Computed values

Au2BaGeSe4 (I222) by HSE06 hybrid DFT => high-frequency relative permittivity 6.87, real part of the refractive index 2.62, Δn 0.316, sub-bandgap reflectance 0.200, high-frequency polarizability α_∞ 34.8 Å³ per formula unit
Cu2Sr4O7 (P21/c) by HSE06 hybrid DFT => high-frequency relative permittivity 5.12, real part of the refractive index 2.26, Δn 0.029, sub-bandgap reflectance 0.150, high-frequency polarizability α_∞ 24.8 Å³ per formula unit
Rb2MnBr4 (I4/mmm) by r2SCAN+U+rVV10 and HSE06 => high-frequency relative permittivity 2.96, ε_ionic 4.97, real part of the refractive index 1.72, Δn 0.038, sub-bandgap reflectance 0.070, high-frequency polarizability α_∞ 22.4 Å³ per formula unit
Cu3P2S8 (P-3m1) by HSE06 hybrid DFT => high-frequency relative permittivity 6.18, real part of the refractive index 2.49, Δn 0.255, sub-bandgap reflectance 0.182, high-frequency polarizability α_∞ 41.1 Å³ per formula unit
VGaO3 (P63/mmc) by r2SCAN+U and HSE06 => high-frequency relative permittivity 4.20, ε_ionic 34.3, real part of the refractive index 2.05, Δn 0.093, sub-bandgap reflectance 0.119, high-frequency polarizability α_∞ 6.40 Å³ per formula unit
RuLa2Ba4SbO12 (C2/m) by HSE06 hybrid DFT => high-frequency relative permittivity 4.37, real part of the refractive index 2.09, Δn 0.021, sub-bandgap reflectance 0.124, high-frequency polarizability α_∞ 40.2 Å³ per formula unit
Bi2GdO4I (P4/mmm) by r2SCAN and PBEsol => high-frequency relative permittivity 6.84, ε_ionic 20.8, real part of the refractive index 2.62, Δn 0.226, sub-bandgap reflectance 0.200, high-frequency polarizability α_∞ 23.7 Å³ per formula unit
cesium tetrabromomanganate (Pnma) by HSE06 hybrid DFT => high-frequency relative permittivity 2.82, real part of the refractive index 1.68, Δn 0.023, sub-bandgap reflectance 0.064, high-frequency polarizability α_∞ 24.0 Å³ per formula unit
Ca6Sb2AsP (P21/c) by r2SCAN and r2SCAN+rVV10 => high-frequency relative permittivity 7.76, ε_ionic 12.0, real part of the refractive index 2.79, Δn 0.061, sub-bandgap reflectance 0.222, high-frequency polarizability α_∞ 51.2 Å³ per formula unit
actinium oxychloride (P4/nmm) by r2SCAN meta-GGA => high-frequency relative permittivity 3.77, ε_ionic 9.49, real part of the refractive index 1.94, Δn 0.036, sub-bandgap reflectance 0.103, high-frequency polarizability α_∞ 7.42 Å³ per formula unit
CaFeAsF (P4/nmm) by r2SCAN and PBEsol+U => high-frequency relative permittivity 14.8, ε_ionic 7.38, real part of the refractive index 3.84, Δn 2.112, sub-bandgap reflectance 0.345, high-frequency polarizability α_∞ 12.9 Å³ per formula unit
Lu2CaO4 (Cmcm) by r2SCAN meta-GGA => high-frequency relative permittivity 3.96, ε_ionic 16.5, real part of the refractive index 1.99, Δn 0.100, sub-bandgap reflectance 0.109, high-frequency polarizability α_∞ 11.0 Å³ per formula unit
CuSmBaS3 (Cmcm) by HSE06 hybrid DFT => high-frequency relative permittivity 5.69, real part of the refractive index 2.39, Δn 0.156, sub-bandgap reflectance 0.167, high-frequency polarizability α_∞ 20.9 Å³ per formula unit
Te2SeO7 (Pmn21) by r2SCAN and r2SCAN+rVV10 => high-frequency relative permittivity 4.01, ε_ionic 10.1, real part of the refractive index 2.00, Δn 0.024, sub-bandgap reflectance 0.111, high-frequency polarizability α_∞ 18.0 Å³ per formula unit
GaMnCaSrO5 (C2) by r2SCAN+U and HSE06 => high-frequency relative permittivity 3.93, ε_ionic 9.66, real part of the refractive index 1.98, Δn 0.102, sub-bandgap reflectance 0.109, high-frequency polarizability α_∞ 13.6 Å³ per formula unit
double perovskite strontium copper tungstate by HSE06 hybrid DFT => high-frequency relative permittivity 4.41, real part of the refractive index 2.10, Δn 0.109, sub-bandgap reflectance 0.126, high-frequency polarizability α_∞ 15.8 Å³ per formula unit